First-principles data

* CaCdGe (space group P-62m, hexagonal): r2SCAN volume 23.0 Å³/atom